crystal & space group & case & theory & remark & result \\
\hline
Zn$_{4}$SSe$_{3}$ & Amm2, orthorhombic & -1% uniaxial deformation along [010] & PET-OMat-S (machine-learned potential) & - & mean atomic volume 22.6 Å^3/atom \\
K$_{2}$PdHg$_{2}$Cl$_{8}$ & C2/m, monoclinic & (100) in-plane biaxial strain of +1.5% & LDA & doubtful: it relaxed to a cell whose proportions differ from the given one's by over 8% & calculated bandgap energy 1.41 eV \\
HfZrS$_{2}$Te$_{2}$ & - & ultrathin sheet, +1% in-plane uniaxial strain perpendicular to the shortest lattice vector & r2SCAN+rVV10 & doubtful & work function φ 5.07 eV \\
GdNb2Al4 & I4/mmm & - & PBEsol+U & - & net magnetization 1.05 μB per atom \\
MnCo2Ge & Fm-3m & - & r²SCAN & - & reflectance at 589 nm 41.30 %; n(589 nm) 4.091; n(193 nm) 1.840; extinction coefficient k at 193 nm 1.784 \\
CdPbSSe & R3m, rhombohedral & - & PBEsol & - & calculated bandgap energy 0.50 eV \\
Ni$_{3}$AgPb$_{2}$Bi & Cm, monoclinic & - & PBEsol & - & density of states within about 0.2 eV of the Fermi energy 0.594 states/eV per atom \\
CaFeIrGe$_{2}$ & I$\bar{4}$m2, tetragonal & (100) in-plane biaxial strain of -0.75% & HISS & - & density of states within about 0.2 eV of the Fermi energy 0.261 states/eV per atom; spin polarization near E$_{F}$ 23.75 %; maximum spin magnetic moment on a single atom 3.252 μB \\
CaMg5GaSn & C2/c & - & PBEsol & - & bulk modulus B 41 GPa \\
Ni4AgCu & Amm2 & - & r2SCAN+rVV10 & doubtful: it includes the strain energy of another functional's geometry & formation energy per atom 0.22 eV/atom \\
MnFe$_{3}$Pb$_{4}$ & R3, rhombohedral & - & PET-OMat-S (machine-learned potential) & without LO-TO splitting & highest phonon wavenumber at q = 0 (without LO–TO splitting) 184 1/cm \\
Hf2FePtSb2 & I-42d & +2.4% biaxial strain in the (001) plane, other dimensions held & r²SCAN & doubtful & hole conductivity effective mass (directional harmonic mean) 0.386 m_0 \\
IrGe & P6$_{3}$/mmc, hexagonal & - & MACE-MPA-0 (machine-learned potential) & - & Voigt–Reuss–Hill shear modulus 51.62 GPa; Young's modulus (Voigt–Reuss–Hill average) 142.0 GPa; energy relative to the Pnma phase 76.12 meV per atom; Poisson's ratio ν$_{H}$ in the Hill approximation 0.375; polycrystalline longitudinal sound velocity 4.411 km/s; transverse elastic wave velocity in the polycrystal 1.971 km/s \\
FeIr$_{6}$Cu & P4/mmm, tetragonal & - & r2SCAN+SOC & - & density of states within about 0.2 eV of the Fermi energy 1.020 states/eV per atom; maximum spin magnetic moment on a single atom 3.149 μB; maximum on-site orbital magnetic moment (absolute value) 0.092 μB \\
AlGa$_{4}$NAs$_{4}$ & R3m, rhombohedral & - & PBEsol & - & formation energy per atom -0.25 eV/atom \\
AuPt$_{2}$CoGe$_{2}$ & P$\bar{6}$m2, hexagonal & - & LDA & - & formation energy per atom 0.01 eV/atom \\